First-principles data

optB88-vdW gives a chromium dopant on a copper site (Cr_{Cu}) in wurtz-stannite MgCu₂SiS₄ (1/8 substitution) (remark: doubtful: it includes the strain energy of another functional's geometry) a substitution energy of 0.77 eV.

r2SCAN+SOC gives a gold dopant on a palladium site (Au_{Pd}) (4-fold site) in Ca₂MgPd₃As₄ (P4̄m2) (1/12 substitution) (remark: doubtful: it includes the strain energy of another functional's geometry) a substitution energy of 0.46 eV.

DFT (r2SCAN) predicts that an indium dopant on a tungsten site (In_{W}) (6-fold site) in a sheet of WSTe (1/12 substitution) has a substitution energy of 2.90 eV.

DFT-PBEsol predicts that a calcium dopant on a barium site (Ca_{Ba}) (site 2 of 3) in Ba₅Hf₄S₁₃ (I4/mmm) (1/10 substitution) has a substitution energy of 1.44 eV.

DFT (r2SCAN) predicts that S substituting for As (next to 3 Ga and 1 In) in InGa2PAs2 (Cm) (1 in 12) (remark: doubtful) has a substitution energy of 0.48 eV.

DFT-PBEsol predicts that Ag substituting for Al (site 1 of 2) in D022 TaAl3 (I4/mmm) (1 in 27) has a substitution energy of 1.06 eV.

optB88-vdW gives an arsenic dopant on a sulfur site (As_{S}) in Mg₂Cd₂STe₃ (Pm) (1/4 substitution) (remark: doubtful: it includes the strain energy of another functional's geometry) a substitution energy of 2.44 eV.

PET-OMat-S (machine-learned potential) gives a copper dopant on a nickel site (Cu_{Ni}) in Cu3Au-type Ni₃Sn (1/24 substitution) a substitution energy of 0.21 eV.

DFT (r2SCAN) predicts that an aluminum dopant on an indium site (Al_{In}) (site 1 of 3) in In₃Ga₃As₂Sb₄ (P3m1) (1/9 substitution) has a substitution energy of -0.27 eV.

SOGGA predicts that an iodine dopant on a selenium site (I_{Se}) (next to 3 Cu and 1 Ti) in TiCu₆GeSe₈ (I4̄m2) (1/16 substitution) (remark: doubtful: it includes the strain energy of another functional's geometry) has a substitution energy of -0.59 eV.

r2SCAN+SOC predicts that a sulfur dopant on a selenium site (S_{Se}) (next to 3 Y) in La₃Y₂Se₆ (C2/m) (1/18 substitution) (remark: doubtful: it includes the strain energy of another functional's geometry) has a substitution energy of -0.34 eV.

PET-OMat-S (machine-learned potential) predicts that a hafnium dopant on a titanium site (Hf_{Ti}) (site 2 of 4) in Ti₅NbC₃ (C2/m) (1/20 substitution) has a substitution energy of 0.17 eV.

hybrid DFT (HSE06) predicts that S substituting for Sb (site 5 of 7) in In2Ga5Sb7 (P1) (1 in 14) (remark: doubtful) has a substitution energy of 0.42 eV.

BLYP gives a lead dopant on a tin site (Pb_{Sn}) in SnGe₂Si₂ (P1̄) (1/6 substitution) (remark: doubtful: it includes the strain energy of another functional's geometry) a substitution energy of 0.51 eV.

PET-MAD-S 1.6 (machine-learned potential) gives a tellurium dopant on a bromine site (Te_{Br}) in Cs₂TaBrI₅ (I4mm) (1/4 substitution) a substitution energy of 0.87 eV.

hybrid DFT (HSE06) predicts that a chlorine dopant on an oxygen site (Cl_{O}) (next to 1 Nb) in Mg₃Nb₂O₈ (C2/m) (1/16 substitution) (remark: doubtful: it includes the strain energy of another functional's geometry) has a substitution energy of 3.39 eV.